Simulation summary

Al substituting for Co at the Σ3 (112)[1-10] symmetric tilt grain boundary in fluorite CoSi2, 0.96 solutes per nm² of boundary by RPBE (remark: not checked against measurements) => lowest segregation energy relative to the same kind of site in bulk CoSi₂ (negative if bound) -0.56 eV